First-principles data

Within HSE06+D3, ordered Zr0.75Ti0.25F2 in R3m is found to have a theoretical density of 4.904 g/cm3, a mean nearest-neighbour (NN) spacing of 2.177 Å, an a-axis lattice constant of 6.026 Å, a c lattice constant of 15.29 Å, a mean Ti–neighbor distance (6 nearest neighbors) of 2.150 Å and a mean Zr–neighbor distance (6 nearest neighbors) of 2.214 Å.
scandium(III) selenide (Sc2Se3) in Immm was studied in PBEsol, where its enthalpy of formation equals -1.7 eV per atom.
Ni2IrSr2 in Immm was studied in PBEsol, where its enthalpy of formation equals -0.1 eV per atom.
Zn2AuMg3 in P4/mmm was studied in WC, where its electronic density of states near the Fermi level (within about 0.2 eV) equals 0.297 states/eV per atom, its polarization-averaged intraband plasma energy equals 8.143 eV, its intraband plasma energy for polarisation parallel to the basal plane equals 8.354 eV, its c-axis unscreened plasma energy equals 7.704 eV, its bulk resistivity × MFP, directional mean equals 9.159 10⁻¹⁶ Ω m² and its in-plane ρ0 × λ (⊥ c) equals 8.738 10⁻¹⁶ Ω m².
Within PBEsol, Co4MoTa in F-43m (lattice fixed to that of HfMoCo4) is found to have a magnetic moment per atom of 0.2 μB per atom.
Rh2SbAsSe2 in P2_1 was studied in SevenNet-l3i5+D3(BJ) (machine-learned potential), where its GH equals 41.77 GPa, its Young's modulus E in the Hill approximation equals 113.4 GPa, its highest Γ-point phonon frequency of the simulation cell equals 232.2 cm-1, its energy relative to the composition-weighted average of RhSbSe and RhAsSe in their P213 forms equals 14.22 meV per atom, its VRH Poisson's ratio equals 0.358 and its speed of sound (longitudinal, polycrystalline) equals 4.753 km/s.
Within HSE06, Cu10NiCo in C2/m is found to have a V/N of 12 A^3/atom.
ordered MgAl0.5Ga1.5O4 in R-3m was studied in MACE-MPA-0 (machine-learned potential) (remark: without LO-TO splitting), where its highest phonon wavenumber at q = 0 (without LO–TO splitting) equals 674 cm-1.
Within DSH, Rb2CsAt3 in P-3m1 (+1% (0001) biaxial strain) is found to have a calculated energy gap of 5.5 eV.
Within r2SCAN, Zr5Mo in C2/m is found to have an a-axis lattice constant of 11.10 Å, a b of 3.414 Å, a c lattice constant of 7.366 Å, a theoretical density of 7.000 g/cm3, a mean nearest-neighbour (NN) spacing of 2.884 Å and a conventional unit cell angle β of 110.1 °.
NiRu2W in P4/mmm (+2% uniaxial deformation along [001]) was studied in r2SCAN-L, where its electronic density of states near the Fermi level (within about 0.2 eV) equals 0.641 states/eV per atom, its mean Fermi speed equals 4.296 10⁵ m/s, its strain-induced change in total energy equals 3.486 meV per atom and its uniaxial stress (+ tensile, − compressive) equals 4.527 GPa.
Within rev-vdW-DF2, ordered Cd0.6Zn0.4S0.8Te0.2 in R3m is found to have a calculated energy gap of 0.2 eV.
Within r2SCAN, CuNaBa4O6 in C2/m is found to have an enthalpy of formation of -2.3 eV per atom.
Cu3KO2 in P2 was studied in r2SCAN (remark: doubtful), where its directional harmonic mean hole mass ⟨1/mh*⟩⁻¹ equals 2.270 m₀.
Ru2Ti2C3 in C2/m was studied in HISS, where its V/N equals 11 A^3/atom.
Within PBEsol, Cu8Ru in I4/mmm (remark: without LO-TO splitting) is found to have a highest phonon wavenumber at q = 0 (without LO–TO splitting) of 239 cm-1.